Simulation summary

With r²SCAN, we obtain for Si-site Au in zincblende Ge0.5Si0.5 (modeled as ordered, charge state q = +1) (remark: rough, as its electronic state depends on the k-points; sensitive to a small gap between the defect's levels) a stretching force constant between Au and Ge (the nearest Ge) of 8.5 eV/Å² and a stretching force constant between Au and Ge (the 2nd to 4th nearest Ge) of 4.6 eV/Å².